PBEsol gives Sr4ZnCdBi4 [Cm] a Hill shear modulus of 16.24 GPa, a Young's modulus (Voigt–Reuss–Hill average) of 41.30 GPa, a highest Γ-point phonon frequency of the simulation cell of 149.0 1/cm, a mixing energy relative to Sr2CdBi2 and Sr2ZnBi2 in the Cmc21 structure of 2.258 meV atom⁻¹, a VRH Poisson's ratio of 0.271 and a polycrystalline longitudinal sound velocity of 2.765 km/s.
HSE06 gives Rh2CuAl [P4/mmm, No. 123] an atomic volume of 12.9 Å3/atom.
PET-OMat-S (machine-learned potential) predicts that VPd7 [Fm-3m] has an atomic volume of 15.0 Å3/atom.
HSE06 predicts that FrPtClF5 [Cm, No. 8] (remark: doubtful: it relaxed to a cell whose proportions differ from the given one's by over 8%) has a calculated band gap E_g of 0.00 eV.
PBEsol predicts that Cs3Ag3P2 [R-3m, No. 166] has a calculated direct gap E_g,dir of 1.430 eV.
r2SCAN+D3(BJ) predicts that Hf4PtS6Se4 [P3m1, No. 156] has an atomic volume of 22.8 Å3/atom.
PBEsol gives Ge5SSe2Te2 [R-3m] an E_f of -0.17 eV atom⁻¹.
HSE06+D3 gives HfPtS4 [P-3m1, No. 164] (biaxially strained by +1% in the (0001) plane) a calculated band gap E_g of 1.51 eV.